We ran hybrid DFT (HSE06) on vanadium on S's site in free-standing monolayer 2H-MoS2 (remark: a hybrid suits the metal reservoir poorly; a lower bound, as the guest's own compounds aren't counted; not checked against measurements) and found that its E_f (q = 0, Mo-rich, μ_V = μ(bcc V)) is 1.41 eV and its E_f (q = 0, S-rich, μ_V = μ(bcc V)) is 2.87 eV.

We ran hybrid DFT (HSE06) on gallium atom replacing selenium in a free-standing 2H-WSe2 monolayer (remark: a lower bound, as the guest's own compounds aren't counted; not checked against measurements) and found that its E^f[D^0] at the W-rich limit, with solid Ga as the Ga reservoir is 2.57 eV and its E^f[D^0] at the Se-rich limit, with solid Ga as the Ga reservoir is 3.54 eV.

We ran rev-vdW-DF2 on substitutional Cl on the S sublattice next to an adjacent V_S in the same S sublayer of unsupported monolayer 2H-WS2 (remark: a lower bound, as the guest's own compounds aren't counted; not checked against measurements) and found that its neutral defect formation energy (W-rich, Cl from Cl2 gas) is 1.49 eV and its neutral defect formation energy (S-rich, Cl from Cl2 gas) is 3.98 eV.